First-principles data

Crystal  Space group  Functional  Mixing energy relative to Mg$_{3}$ZnS$_{4}$ and Mg$_{3}$CdS$_{4}$ in the C2/m structure [meV atom⁻¹]
triclinic ordered Mg$_{0.75}$Zn$_{0.125}$Cd$_{0.125}$S  P$\bar{1}$  DFT-r2SCAN  4.244